Computed values

Crystal & Space group & Theory & Result \\
\hline
Sc2TaS6 & C2/m, no. 12 & r²SCAN+D4 & magnetization M 0.00 μB/atom \\
CrTaO4 & I41md, no. 109 & hybrid DFT (HSE06) & V/N 10.8 Å3/atom \\